Computed values

Formula	Case	Theory	Remark	Result
amorphous Si3N4 surface with 4.3 NH2 nm⁻² and 4.3 NH nm⁻²	reaction C5H7O2* + H2O → Hacac + OH* at a full inhibitor layer of acetylacetone (enol) (bound by Hacac + NH2* → C5H7O2* + NH3; 3.4 per nm²), 1.16 nm² supercell, gas pressure 10 Pa	transition-state theory on rev-vdW-DF2//r2SCAN+rVV10	r2SCAN+rVV10 missed its lab check on layers' densities and losses; a higher saddle may lie on the way; its edge-sharing tetrahedra may be unusually reactive; one patch of a glass that a learned potential made; the loss may only thin the layer; the slab has a lower form	log10 of the net rate per site in s⁻¹, ignoring competing reactions (150 °C) -6.4; log10 of the net rate per site in s⁻¹, ignoring competing reactions (250 °C) -5.2; log10 of the net rate per site in s⁻¹, ignoring competing reactions (350 °C) -4.3; log10 of the net rate per site in s⁻¹, ignoring competing reactions (450 °C) -3.7
bond scission in a free YCl3(C2H4) molecule to form YCl3 and C2H4	-	ωB97M-V//ωB97X-D3(BJ)	not checked against measurements	bond dissociation energy at 0 K 0.81 eV
interstitial hydrogen in amorphous indium gallium zinc oxide (In:Ga:Zn = 1:1:4)	sample #3, 156 atoms	DD-PBE0 + transition-state theory with r2SCAN prefactors	a learned potential made the glass; the activation energy is too high, to judge by measurements	log10 of the defect's diffusivity in cm²/s (charge +1, at 100 °C) -16.4; log10 of the defect's diffusivity in cm²/s (charge +1, at 200 °C) -13.3; log10 of the defect's diffusivity in cm²/s (charge +1, at 300 °C) -11.3; log10 of the defect's diffusivity in cm²/s (charge +1, at 400 °C) -9.9
loss of one I atom from adsorbed AlCl2I to the surface, forming AlCl2* and I*, on Al-terminated Al3Ta(110)	-	rev-vdW-DF2	this method puts whole depositions too far uphill	reaction energy (each species adsorbed separately) 0.35 eV
Chevrel-phase AgMo6S8	crystal structure from r2SCAN	PBEsol + Boltzmann transport with a constant mean free path	the same calculation in r2SCAN missed its lab check	ordinary weak-field Hall coefficient at 295 K (negative if electron-like) (field along a) 0.302 ×10⁻¹⁰ m³/C; ordinary weak-field Hall coefficient at 295 K (negative if electron-like) (field along c) -0.519 ×10⁻¹⁰ m³/C; ordinary weak-field Hall coefficient at 295 K (negative if electron-like) (averaged over directions) 0.028 ×10⁻¹⁰ m³/C
fluorinated α-Al2O3(0001) with 10.2 F/nm²	ligand transfer F* + Hacac → acac* + HF, which hands acac to a top Al atom (originally bonded to 2 O and 2 F), surface area of 1.37 nm² per cell	RPBE//r2SCAN+rVV10	r2SCAN+rVV10 missed its lab check on barriers; the starting site has a lower form	activation barrier (from the adsorbed state) 0.87 eV; transition-state energy (relative to the separated reactants) 0.37 eV; reverse barrier (from the adsorbed products) 0.86 eV
(2×1) phase of F-covered Si(001)	reaction H2(g) + F* → H* + HF(g) (exchange with a surface group; the two bonds swap partners) at a surface Si atom, A = 2.36 nm² per surface cell	transition-state theory on HSE06-D3(BJ)//r2SCAN+rVV10	not checked against measurements	log10 of the rate of crossing the barrier in s⁻¹ (from the gas at 1 Torr, per free site, 400 °C) -10.9; log10 of the rate of crossing the barrier in s⁻¹ (from the gas at 1 Torr, per free site, 600 °C) -7.4; log10 of the rate of crossing the barrier in s⁻¹ (from the gas at 1 Torr, per free site, 800 °C) -5.3; log10 of the rate of crossing the barrier in s⁻¹ (from the gas at 1 Torr, per free site, 1000 °C) -3.7
CuAu-I ordered In0.5Ga0.5As	interstitial Mg diffusion, an ordered alloy, path: the lowest for long-range travel within one plane, charge +2	r2SCAN	not checked against measurements	migration barrier 0.87 eV
amorphous In-Zn oxide (In:Zn = 5:1)	O atom (of a hydroxyl; neighbours In at 2.17 Å (which has 6 O), In at 2.17 Å (5 O), In at 2.18 Å (5 O); H at 1.048 Å; 1.05 Å from the defect) at interstitial H (charge -1; as a hydroxyl; nearest metals In at 2.7 Å, In at 2.8 Å, In at 2.8 Å, In at 2.8 Å and In at 2.9 Å)	r2SCAN ΔSCF	a learned potential made the glass; metals trap two of the electrons, and in HSE06 such forms are almost never as stable as charge +1; includes a lasting rearrangement of the glass; without the cell's charged background, about 0.2 eV higher per unit of positive charge	core-level O 1s binding-energy shift (relative to its element's mean in the defect-free film) 0.78 eV
monoclinic hafnia	Co atom occupying a Hf lattice site, charge +1, spin 1, about C1 symmetry, nucleus: O with 1 Co at 1.97 Å and 2 Hf at 2.36 to 2.37 Å, 1.97 Å from the atom with the most spin	HSE06	a lower, rearranged state exists; the ground state is unsure	isotropic ¹⁷O hyperfine coupling a -28.8 MHz; axial ¹⁷O hyperfine coupling b (A∥ = a + 2b) -65.5 MHz; quadrupole coupling eQVzz/h of ¹⁷O -13.3 MHz; field-gradient asymmetry η 0.64; net spin on the atom (in its Voronoi cell) 0.881 electrons; net s spin on the atom (in its PAW sphere) 0.014 electrons
aqueous cleavage of the Si-O bond of Si(OSi(OH)3)2(OH)-OSi(OH)3 (a cluster model of SiO2) by HF	3 additional explicit H₂O, etchant at 1 mol L⁻¹, associative reaction path	ωB97M-V/SMD//B3LYP-D4	this method missed its lab check	electronic energy of the reactant complex relative to the separated reactants -53.8 kJ/mol; electronic energy of the first transition state relative to the separated reactants (Si-F forms and H transfer) -13.2 kJ/mol; electronic energy of the intermediate relative to the separated reactants (adduct) -26.6 kJ/mol; electronic energy of the second transition state relative to the separated reactants (Si-O breaks and H transfer) -18.0 kJ/mol; electronic energy of the product complex relative to the separated reactants -65.1 kJ/mol
(100) HfF4	ligand transfer F* + Hhfac → hfac* + HF, which hands hfac to a top Hf atom (originally bonded to 6 F), surface area of 1.52 nm² per cell	ωB97M-V//r2SCAN+rVV10	r2SCAN+rVV10 missed its lab check on barriers	activation barrier (from the adsorbed state) 0.60 eV; transition-state energy (relative to the separated reactants) -0.95 eV; reverse barrier (from the adsorbed products) 0.42 eV; overall barrier (largest rise from any state to a later one, desorption included) 0.75 eV
hydroxylated α-cristobalite SiO2(101) with 4.9 single silanols per nm²	etch step (*O)2SiF2 + CF2(g) → (*O)SiF2-CF2-*O (CF2 inserting into the Si-O back bond; once the site has reacted with 1 HF), surface area of 1.63 nm² per cell	RPBE//r2SCAN+rVV10	not checked against measurements	adsorption energy before reaction (negative if bound) -0.10 eV; reaction energy (from the separated reactants to the product) -0.33 eV
electron-impact fragmentation of WCl3 gas into the cation WCl2⁺ and the atomic anion Cl⁻	-	CCSD(T)//ωB97X-D3(BJ)	not checked against measurements	thermochemical threshold energy at 0 K 8.83 eV
an O vacancy near the interface of amorphous La2O3 on amorphous SiO2	0.5 Å into the amorphous La2O3 from interface 1, total charge 0, reaction: the O vacancy + H2 → 2 H on its cations	RPBE	one path at one site in one model; not checked against measurements	forward barrier 0.13 eV; reverse barrier 0.88 eV; reaction energy (final less initial state) -0.75 eV
the reaction SiCH3* + H* → CH4* + Si* on Si-terminated C54-TiSi2(111)	-	RPBE//rev-vdW-DF2	not checked against measurements; the surface itself rearranges	reaction energy (each species adsorbed separately) -0.12 eV